Simulation summary

We ran harmonic transition-state theory on optB88-vdW//rev-vdW-DF2 on CH₂CHCC* dissociation to CHCHCC* and H* on C54-phase TiSi₂(131) with mixed Si/Ti termination (indexed with a < b < c) (remark: the same calculation in rev-vdW-DF2 missed its lab check on barriers) and found that its log10 of the forward rate constant in s⁻¹ (200 °C) is 6.4, its log10 of the forward rate constant in s⁻¹ (300 °C) is 7.5, its log10 of the forward rate constant in s⁻¹ (400 °C) is 8.2 and its log10 of the backward rate constant in s⁻¹ (300 °C, per site at unit coverages) is 8.8.